First-principles data

1. TaMo2B2 (space group P4/mbm): DFT-HSE06 density of states within about 0.2 eV of the Fermi level 0.365 states/eV per atom
2. NaPrRuH6 (space group F-43m): DFT-r2SCAN density of states within about 0.2 eV of the Fermi level 0.902 states/eV per atom, spin polarisation near the Fermi level 100 %, largest spin moment on one atom 1.883 μB
3. Ag2Al (space group Cmmm): rMS-RPBEl density of states within about 0.2 eV of the Fermi level 0.255 states/eV per atom
4. Nb2SnS6 (space group C2/m): HSE12s+SOC density of states within about 0.2 eV of the Fermi level 0.352 states/eV per atom
5. BaCaZn2 (space group R3m): DFT (LDA) density of states within about 0.2 eV of the Fermi level 0.909 states/eV per atom, mean Fermi velocity 3.044 10⁵ m/s
6. Ag3CuAl2 (space group Amm2), on the lattice of Ag3CuIn2: DFT-r2SCAN density of states within about 0.2 eV of the Fermi level 0.266 states/eV per atom
7. TiMoAs2 (space group Pmc21), +2% uniaxial strain along [001], other dimensions held: SOGGA density of states within about 0.2 eV of the Fermi level 0.445 states/eV per atom, energy relative to the unstrained cell 4.720 meV/atom, uniaxial stress, positive in tension 4.826 GPa
8. RuIrCu2Al2 (space group Fmm2): DFT-HSE06 density of states within about 0.2 eV of the Fermi level 0.260 states/eV per atom